DFT results

With AM05, we obtain for antiperovskite La3InN in Pm-3m a density of states within about 0.4 eV of the Fermi energy of 0.583 states/eV per atom.
With r2SCAN, we obtain for Sr3HfTaNbO9 in #38 a density of states within about 0.4 eV of the Fermi energy of 0.188 states/eV per atom.
Calculations on neutral V_O (site 4 of 6) in Hf2ZrNbO8 in #38 (24-atom cell) with PW91 (remark: doubtful) yield a density of states within about 0.4 eV of the Fermi energy of 0.230 states/eV per atom.
With revPBE, we obtain for PtCdInZn in #99 a density of states within about 0.4 eV of the Fermi energy of 0.257 states/eV per atom.
Calculations on Cd4TeSe3 in #221 with PBE (remark: doubtful) yield a density of states within about 0.4 eV of the Fermi energy of 0.211 states/eV per atom.
Calculations on ZrTaSi4 in Pm with SCAN yield a density of states within about 0.4 eV of the Fermi energy of 0.383 states/eV per atom.
Calculations on Ti2AlC MAX phase in P63/mmc with PBE yield a density of states within about 0.4 eV of the Fermi energy of 0.405 states/eV per atom.
Calculations on Ga substituting for Pt in hcp Pt in P63/mmc (1 in 36) with r2SCAN (remark: doubtful) yield a density of states within about 0.4 eV of the Fermi energy of 1.347 states/eV per atom.